Simulation summary

With r2SCAN on r2SCAN+rVV10 geometries, we obtain for a surface O atom (bonded to Hf, and to C of the adsorbate; 0.7 Å above the adsorbate-free surface's top heavy atom) beside reacted hexafluoroacetylacetone (enol) (split into C5HF6O2 (on Hf and O) and H (on O)) on clean (001) face of HfO₂ in the monoclinic phase (adsorbed at an areal density of 0.95/nm²) (remark: the surface is metastable, as it has a lower form; other products may be lower) a ground-state partial charge on O from Bader analysis of -1.23 e and a Bader charge of O with the core hole (hole charge included) of -0.71 e.